[r2SCAN+rVV10//rev-vdW-DF2] Ni(acac)2 → Ni(acac) + acac (all species adsorbed on Ni(111)), acac: acetylacetonate (remark: the same calculation in rev-vdW-DF2 missed its lab check; its magnetic state may differ from rev-vdW-DF2's; close to its periodic image, so may depend on the cell's size; no saddle, and the path may rise further): barrier along the proposed path, relative to the adsorbed reactant = 0.39 eV